Computed values

| crystal | symmetry | case | functional | remark | result |
|---|---|---|---|---|---|
| Hf6N5 | C2/m | neutral N vacancy defect (Vac_N) (site 2 of 3), 33-atom cell, N-rich | PBEsol | - | formation energy E_f 3.69 eV |
| Al4Mg2Sr3 | C2/m | - | SevenNet-0 (machine-learned potential) | without LO-TO splitting | highest optical phonon frequency at Γ 250 1/cm |